Simulation summary

monoclinic Br6Ga2Hg [C2/c] by r²SCAN+rVV10 => NN Ga–Br separation 2.26 Å, nearest-neighbour Hg–Hg distance 3.20 Å
tetragonal AuCuGa [P42/mmc] by r2SCAN => NN Cu–Au separation 2.57 Å, NN Cu–Ga separation 2.57 Å
rhombohedral BiIn2O6Sc [R3] by r2SCAN => NN In–O separation 2.12 Å, NN Sc–O separation 2.12 Å, NN Bi–O separation 2.31 Å
C16H21NO2 [P21] by r²SCAN+rVV10 => NN C–H separation 1.08 Å, NN C–O separation 1.23 Å, NN C–N separation 1.36 Å, nearest-neighbour C–C distance 1.39 Å
C12H8CuN4S2 [C2/c] by r²SCAN+rVV10 => NN C–H separation 1.08 Å, NN C–N separation 1.18 Å, NN C–S separation 1.62 Å, NN Cu–N separation 1.93 Å
orthorhombic AgMg2Pd5 [Pbam] by r2SCAN => NN Mg–Pd separation 2.75 Å, NN Pd–Ag separation 2.77 Å
monoclinic BaCdSb [C2/m] by r²SCAN+rVV10 => nearest-neighbour Cd–Cd distance 2.87 Å, NN Cd–Sb separation 2.95 Å, NN Ba–Sb separation 3.46 Å
monoclinic FeTe4V2 [C2/m] by r2SCAN => NN V–Te separation 2.66 Å, NN Fe–Te separation 2.73 Å